Simulation summary

We ran LDA on S1 Te1 Ti1 (Cm) (remark: doubtful: it includes the strain energy of another functional's geometry) and found that its TiTe2–TiS2 mixing energy (R3m endmembers as reference) is -31.08 meV per atom.